Calculated properties

Within scalar-relativistic r2SCAN, a neutral O atom interacting with a neutral Re atom in vacuum (lowest-energy electronic solution found, vs. two non-interacting atoms) (remark: not checked against measurements; lacks spin-orbit coupling, which matters here) is found to have an interatomic potential energy U(r) at r = 1.4 Å of -2.731 eV and an interatomic potential energy U(r) at r = 1.5 Å of -4.729 eV. a neutral In atom interacting with a neutral Ir atom in vacuum (lowest-energy electronic solution found, vs. two non-interacting atoms) was studied in scalar-relativistic MP2 (remark: not checked against measurements; lacks spin-orbit coupling, which matters here), where its interatomic potential energy U(r) at r = 1.1 Å equals 188.2 eV, its interatomic potential energy U(r) at r = 1.2 Å equals 120.9 eV, its interatomic potential energy U(r) at r = 1.3 Å equals 77.59 eV, its interatomic potential energy U(r) at r = 1.4 Å equals 49.43 eV, its interatomic potential energy U(r) at r = 1.5 Å equals 30.81 eV and its interatomic potential energy U(r) at r = 1.6 Å equals 18.53 eV. Within scalar-relativistic CCSD(T), a neutral Cr atom interacting with a neutral Ag atom in vacuum (lowest-energy electronic solution found, vs. two non-interacting atoms) (remark: not checked against measurements) is found to have an interatomic potential energy U(r) at r = 0.3 Å of 7399.5 eV, an interatomic potential energy U(r) at r = 0.35 Å of 4973.0 eV, an interatomic potential energy U(r) at r = 0.4 Å of 3470.0 eV, an interatomic potential energy U(r) at r = 0.45 Å of 2494.0 eV, an interatomic potential energy U(r) at r = 0.5 Å of 1843.0 eV and an interatomic potential energy U(r) at r = 0.6 Å of 1018.9 eV. Within scalar-relativistic r2SCAN, a neutral N atom interacting with a neutral Lu atom in vacuum (lowest-energy electronic solution found, vs. two non-interacting atoms) (remark: not checked against measurements) is found to have an interatomic potential energy U(r) at r = 0.5 Å of 740.6 eV, an interatomic potential energy U(r) at r = 0.6 Å of 407.9 eV, an interatomic potential energy U(r) at r = 0.7 Å of 229.0 eV, an interatomic potential energy U(r) at r = 0.8 Å of 128.7 eV, an interatomic potential energy U(r) at r = 0.9 Å of 72.20 eV and an interatomic potential energy U(r) at r = 1 Å of 40.39 eV. Within scalar-relativistic ωB97M-V, a neutral Na atom interacting with a neutral Lu atom in vacuum (lowest-energy electronic solution found, vs. two non-interacting atoms) (remark: not checked against measurements) is found to have an interatomic potential energy U(r) at r = 0.6 Å of 618.8 eV, an interatomic potential energy U(r) at r = 0.7 Å of 354.0 eV, an interatomic potential energy U(r) at r = 0.8 Å of 214.4 eV, an interatomic potential energy U(r) at r = 0.9 Å of 137.1 eV, an interatomic potential energy U(r) at r = 1 Å of 91.12 eV and an interatomic potential energy U(r) at r = 1.1 Å of 61.63 eV. a neutral Nb atom interacting with a neutral Sn atom in vacuum (lowest-energy electronic solution found, vs. two non-interacting atoms) was studied in scalar-relativistic ωB97M-V (remark: not checked against measurements), where its interatomic potential energy U(r) at r = 0.35 Å equals 8167.3 eV, its interatomic potential energy U(r) at r = 0.4 Å equals 5602.4 eV, its interatomic potential energy U(r) at r = 0.45 Å equals 3995.6 eV, its interatomic potential energy U(r) at r = 0.5 Å equals 2956.4 eV, its interatomic potential energy U(r) at r = 0.6 Å equals 1705.9 eV and its interatomic potential energy U(r) at r = 0.7 Å equals 1003.2 eV. Within scalar-relativistic CCSD(T), a neutral Be atom interacting with a neutral Zr atom in vacuum (lowest-energy electronic solution found, vs. two non-interacting atoms) (remark: not checked against measurements) is found to have an interatomic potential energy U(r) at r = 1.4 Å of 6.364 eV, an interatomic potential energy U(r) at r = 1.5 Å of 4.465 eV, an interatomic potential energy U(r) at r = 1.6 Å of 3.135 eV, an interatomic potential energy U(r) at r = 1.8 Å of 1.476 eV, an interatomic potential energy U(r) at r = 2 Å of 0.547 eV and an interatomic potential energy U(r) at r = 2.2 Å of -0.035 eV. Within scalar-relativistic CCSD(T), a neutral Li atom interacting with a neutral S atom in vacuum (lowest-energy electronic solution found, vs. two non-interacting atoms) (remark: not checked against measurements) is found to have an interatomic potential energy U(r) at r = 0.7 Å of 55.98 eV, an interatomic potential energy U(r) at r = 0.8 Å of 36.26 eV, an interatomic potential energy U(r) at r = 0.9 Å of 24.80 eV, an interatomic potential energy U(r) at r = 1 Å of 17.23 eV, an interatomic potential energy U(r) at r = 1.1 Å of 11.55 eV and an interatomic potential energy U(r) at r = 1.2 Å of 7.231 eV. a neutral Si atom interacting with a neutral Nb atom in vacuum (lowest-energy electronic solution found, vs. two non-interacting atoms) was studied in scalar-relativistic LDA (remark: not checked against measurements), where its interatomic potential energy U(r) at r = 0.5 Å equals 1112.0 eV, its interatomic potential energy U(r) at r = 0.6 Å equals 624.0 eV, its interatomic potential energy U(r) at r = 0.7 Å equals 381.5 eV, its interatomic potential energy U(r) at r = 0.8 Å equals 246.5 eV, its interatomic potential energy U(r) at r = 0.9 Å equals 161.6 eV and its interatomic potential energy U(r) at r = 1 Å equals 103.9 eV. Within scalar-relativistic CCSD(T), a neutral Cu atom interacting with a neutral Cd atom in vacuum (lowest-energy electronic solution found, vs. two non-interacting atoms) (remark: not checked against measurements) is found to have an interatomic potential energy U(r) at r = 1.4 Å of 25.69 eV, an interatomic potential energy U(r) at r = 1.5 Å of 16.21 eV, an interatomic potential energy U(r) at r = 1.6 Å of 10.12 eV, an interatomic potential energy U(r) at r = 1.8 Å of 3.654 eV, an interatomic potential energy U(r) at r = 2 Å of 0.976 eV and an interatomic potential energy U(r) at r = 2.2 Å of -0.071 eV. an isolated pair of neutral Al and Ru atoms (lowest electronic state found, relative to the separate atoms) was studied in scalar-relativistic ωB97M-V (remark: not checked against measurements), where its interatomic potential energy U(r) at r = 1.8 Å equals -0.715 eV and its interatomic potential energy U(r) at r = 2 Å equals -2.070 eV. a neutral Kr atom interacting with a neutral Te atom in vacuum (lowest-energy electronic solution found, vs. two non-interacting atoms) was studied in scalar-relativistic MP2 (remark: not checked against measurements), where its interatomic potential energy U(r) at r = 0.4 Å equals 5238.3 eV, its interatomic potential energy U(r) at r = 0.45 Å equals 3708.6 eV, its interatomic potential energy U(r) at r = 0.5 Å equals 2716.4 eV, its interatomic potential energy U(r) at r = 0.6 Å equals 1569.8 eV, its interatomic potential energy U(r) at r = 0.7 Å equals 951.6 eV and its interatomic potential energy U(r) at r = 0.8 Å equals 579.8 eV. a neutral Br atom interacting with a neutral Sb atom in vacuum (lowest-energy electronic solution found, vs. two non-interacting atoms) was studied in scalar-relativistic ωB97M-V (remark: not checked against measurements), where its interatomic potential energy U(r) at r = 2.2 Å equals -1.985 eV and its interatomic potential energy U(r) at r = 2.4 Å equals -2.677 eV. Within scalar-relativistic Hartree-Fock, an isolated pair of neutral Sc and Ag atoms (lowest electronic state found, relative to the separate atoms) (remark: not checked against measurements) is found to have an interatomic potential energy U(r) at r = 2 Å of 2.894 eV, an interatomic potential energy U(r) at r = 2.2 Å of 1.212 eV and an interatomic potential energy U(r) at r = 2.4 Å of 0.287 eV. a neutral Cr atom interacting with a neutral Sr atom in vacuum (lowest-energy electronic solution found, vs. two non-interacting atoms) was studied in scalar-relativistic ωB97M-V (remark: not checked against measurements), where its interatomic potential energy U(r) at r = 1.2 Å equals 49.70 eV, its interatomic potential energy U(r) at r = 1.3 Å equals 32.56 eV, its interatomic potential energy U(r) at r = 1.4 Å equals 21.54 eV, its interatomic potential energy U(r) at r = 1.5 Å equals 14.46 eV, its interatomic potential energy U(r) at r = 1.6 Å equals 9.956 eV and its interatomic potential energy U(r) at r = 1.8 Å equals 5.242 eV. Within scalar-relativistic LDA, an isolated pair of neutral Sc and Nb atoms (lowest electronic state found, relative to the separate atoms) (remark: not checked against measurements) is found to have an interatomic potential energy U(r) at r = 0.6 Å of 853.2 eV, an interatomic potential energy U(r) at r = 0.7 Å of 511.1 eV, an interatomic potential energy U(r) at r = 0.8 Å of 303.5 eV, an interatomic potential energy U(r) at r = 0.9 Å of 181.7 eV, an interatomic potential energy U(r) at r = 1 Å of 112.8 eV and an interatomic potential energy U(r) at r = 1.1 Å of 69.71 eV.